Computed values

According to hybrid DFT (HSE06), BaCa4Mg (No. 123) (remark: doubtful: it relaxed to a cell whose proportions differ from the given one's by over 8%) has a ΔE_f of 0.0 eV/atom.